Simulation summary

YAlO3 [R-3c, #167], (11-20) surface, 5.3 Å film by r2SCAN (remark: doubtful: it includes the strain energy of another functional's geometry) => surface formation energy 1.41 J/m²